Calculated properties

When the reaction W(CO)* → W* + CO* on W(110) is calculated with harmonic transition-state theory on RPBE//rev-vdW-DF2, the log10 of the forward rate constant in s⁻¹ at 200 °C is 11.8, the log10 of the forward rate constant in s⁻¹ at 300 °C is 12.1, the log10 of the forward rate constant in s⁻¹ at 400 °C is 12.3 and the lg(k_rev/s⁻¹) at 300 °C, site-normalised, unit coverages is 13.1.
We ran RPBE on diffusion of the Ni self-interstitial along the Σ5 (310)[001] symmetric tilt grain boundary in fluorite NiSi2 (remark: not checked against measurements; the defect's lowest form includes an antisite, and might come apart) and found that its defect formation energy at the boundary minus that of the same defect in bulk NiSi2 is -1.54 eV.
When the elementary step WI2* + * → WI* + I* on tetragonal WSi2(112) with Si termination is calculated with RPBE//rev-vdW-DF2, the intrinsic activation energy of the surface step, from the adsorbed reactant is 0.23 eV.
We ran HSE06 (partly with r2SCAN force constants) + T-matrix and Boltzmann transport on antimony at the aluminum position (SbAl) in aluminum arsenide (AlAs) (neutral, 1e20 defects/cm³) (remark: the same calculation in r2SCAN missed its lab check; from a small supercell, whose images affect the defect strongly; the force constants are rough) and found that its average mass-only phonon-defect scattering rate at 0.5 THz is 0.027 ns⁻¹, its average mass-only phonon-defect scattering rate at 1 THz is 0.59 ns⁻¹, its average mass-only phonon-defect scattering rate at 1.5 THz is 5.7 ns⁻¹, its average mass-only phonon-defect scattering rate at 2 THz is 60 ns⁻¹, its average mass-only phonon-defect scattering rate at 3 THz is 43 ns⁻¹ and its average mass-only phonon-defect scattering rate at 4 THz is 31 ns⁻¹.
We ran HSE06 hybrid DFT on a gallium vacancy (VGa) in monoclinic IGZO (InGaZnO4) [P2/m] (Ga and Zn ordered in rows, charge 0, spin 1/2, about C1 symmetry, nucleus: In with 6 O at 2.12 to 2.34 Å, 2.34 Å from the atom with the most spin) (remark: the state is in doubt) and found that its NQCC of ¹¹⁵In is 215 MHz, its asymmetry of the EFG tensor is 0.41, its N↑ − N↓ in the atom's Voronoi cell is 0.008 electrons, its atomic s spin population ρ_s (PAW sphere) is -0.001 electrons, its p contribution to the site's PAW-sphere spin magnetisation is 0.004 electrons and its d-orbital spin population in the atom's PAW sphere is 0.007 electrons.
We ran r2SCAN on HSE06 geometries on antimony at the aluminum position (SbAl) in sapphire (alumina) (charge -3, spin 1/2, about C1 symmetry) (remark: this charge is never the stable one) and found that its combined contribution of all aluminum atoms to the net spin magnetisation is 0.13 electrons, its combined contribution of all oxygen atoms to the net spin magnetisation is 0.46 electrons and its combined contribution of all antimony atoms to the net spin magnetisation is 0.41 electrons.
When tricarbonyl(trimethylenemethane)ruthenium adsorbed on a full inhibitor layer of acetic acid (bound by AcOH + OH* → C2H3O2* + H2O; 0.7 per nm²) on model SiOCH: methylated a-SiO2, 2.8 Si-CH3 nm⁻², 1.4 OH nm⁻² (1.45 nm² cell, gas at 10 Pa) is calculated with transition-state theory on ωB97M-V//r2SCAN+rVV10 (remark: not checked against measurements; one patch of a glass that a learned potential made; the slab may have a lower form; with estimated vibrations), the log10(θ) at adsorption-desorption equilibrium for the intact molecule, 250 °C, reactions ignored is -9.1.
We ran r2SCAN+rVV10 on a free-standing (10-10) film of 4 cation layers cut from hexagonal (P-3m1) La2O3 (indexed on a 3.9 × 3.9 × 6.1 Å cell, bare) (remark: not checked against measurements; it may have no barrier to the lower form; only metastable) and found that its effective coordination number in cation layer 1, counted from the surface with the higher vacuum level is 4.6, its effective coordination number in cation layer 2, counted from the surface with the higher vacuum level is 5.8, its effective coordination number in cation layer 3, counted from the surface with the higher vacuum level is 5.8 and its effective coordination number in cation layer 4, counted from the surface with the higher vacuum level is 4.6.
When the gas-phase reaction Zr(CH2Ph)Cl3 → ZrCl3 + CH2Ph is calculated with a collision-limit estimate on ωB97M-V//PBE0-D3(BJ) (remark: not checked against measurements), the upper bound on log10(k∞/s⁻¹) at 200 °C is -9.8, the upper bound on log10(k∞/s⁻¹) at 300 °C is -4.7 and the upper bound on log10(k∞/s⁻¹) at 400 °C is -1.2.
When Y-doped wurtzite GaN with Y on 33.3% of cation sites ((0001) film at +2% biaxial strain, one quasi-random Ga32Y16N48 cell, single domain) is calculated with r2SCAN meta-GGA (remark: not checked against measurements), the elastic constant C11 is 220 GPa, the elastic constant C12 is 112 GPa, the elastic constant C13 is 105 GPa, the elastic constant C33 is 200 GPa and the elastic constant C44 is 73 GPa.
We ran r2SCAN-D4//ωB97X-D3(BJ) on the gas-phase dissociative ionization e⁻ + GeCl3(NEtMe) → GeCl2(NEtMe)⁺ + Cl + 2 e⁻ (remark: not checked against measurements) and found that its minimum energy thermochemically required for the reaction at 0 K is 11.03 eV.
When the ClF3 adsorption complex on an isolated two-dimensional MoS2 single layer (coverage 0.72 per nm², intact) is calculated with r2SCAN+rVV10, the deformation energy of the surface is 0.01 eV, the distortion energy of the adsorbate, E_dist,ads is 0.03 eV, the interaction energy (E_int) of the distorted fragments, adsorbate and surface is -0.42 eV, the change in nonlocal dispersion energy on adsorption is -0.19 eV, the ZPE change on adsorption is 0.01 eV and the maximum harmonic frequency of the adsorbate is 644 cm^-1.